When Mn5Ni (space group Amm2) is calculated with optB88-vdW, the N(E) within ~0.2 eV of E_F is 1.344 states/eV per atom.

When ZrLiGe (space group I4/mmm, tetragonal) is calculated with hybrid DFT (HSE06), the N(E) within ~0.2 eV of E_F is 0.282 states/eV per atom.

When CrCoAl (space group I4mm, tetragonal) is calculated with DFT-PBEsol, the N(E) within ~0.2 eV of E_F is 0.969 states/eV per atom, the Fermi velocity averaged over the Fermi surface is 1.606 10⁵ m/s, the G_H is 120.6 GPa, the Hill-averaged Young's modulus is 302.8 GPa, the C11 is 387.3 GPa and the C12 is 87.84 GPa.

When CoSn4 (space group Ccce) is calculated with v2-sregTM, the N(E) within ~0.2 eV of E_F is 0.365 states/eV per atom.

When Nb₂Se₃ (space group P2₁/m, monoclinic) (+3.6% biaxial strain in the (100) plane, other dimensions held) is calculated with optB88-vdW, the N(E) within ~0.2 eV of E_F is 0.566 states/eV per atom.

When Pb₂SnZn₂Te₅ (space group R3m, rhombohedral) is calculated with DFT-PBEsol, the N(E) within ~0.2 eV of E_F is 0.162 states/eV per atom.

When Pt4CoAl5 (space group P4/mmm) is calculated with DFT (LDA), the N(E) within ~0.2 eV of E_F is 0.419 states/eV per atom, the spin polarization near the Fermi level is -3.31 % and the maximum spin magnetic moment on a single atom is 0.572 μ_B.

When Zr₅Cu₂Zn (space group I4/mmm, tetragonal) is calculated with SCAN+rVV10, the N(E) within ~0.2 eV of E_F is 0.908 states/eV per atom.

When Ru5InAl4 (space group P4/mmm) (on the lattice of Fe5InAl4) is calculated with DFT-PBEsol, the N(E) within ~0.2 eV of E_F is 0.744 states/eV per atom.

We ran DFT (LDA) on V₂AlC MAX phase (-2.4% biaxial strain in the (11-20) plane, other dimensions held) and found that its N(E) within ~0.2 eV of E_F is 0.522 states/eV per atom.

We ran DFT-PBEsol on Cu₂In₃Sn (space group Cmmm, orthorhombic) and found that its N(E) within ~0.2 eV of E_F is 0.420 states/eV per atom.

When ζ′-Au₅Sn (-4.5% biaxial strain in the (11-20) plane, other dimensions held) is calculated with DFT (r2SCAN), the N(E) within ~0.2 eV of E_F is 0.254 states/eV per atom and the avg. in-plane stress (+ = tension) is -17.23 GPa.

We ran r2SCAN+rVV10 on NiCuAl₂ (space group Cmme, orthorhombic) (on the lattice of IrCuAl2) and found that its N(E) within ~0.2 eV of E_F is 0.352 states/eV per atom.

We ran DFT-PBEsol on InMgSb (space group R3m, rhombohedral) and found that its N(E) within ~0.2 eV of E_F is 0.346 states/eV per atom.

We ran hybrid DFT (HSE06) on Ta₂Cr (space group I4/mmm, tetragonal) (-0.5% uniaxial strain along [110]) and found that its N(E) within ~0.2 eV of E_F is 0.820 states/eV per atom, its Fermi velocity averaged over the Fermi surface is 4.285 10⁵ m/s, its E_strain is 0.232 meV atom⁻¹ and its uniaxial stress (tension positive) is -0.569 GPa.

We ran DFT (LDA) on MnCr4Al (space group F-43m) (on the lattice of WCr4Al) and found that its N(E) within ~0.2 eV of E_F is 0.914 states/eV per atom, its spin polarization near the Fermi level is 29.39 % and its maximum spin magnetic moment on a single atom is 1.759 μ_B.